ZrRuPdGa (I-4m2), neutral Ru-on-Ga antisite, 32-atom cell, from the pure elements by PET-OMat-S (machine-learned potential) -> energy of formation 1.65 eV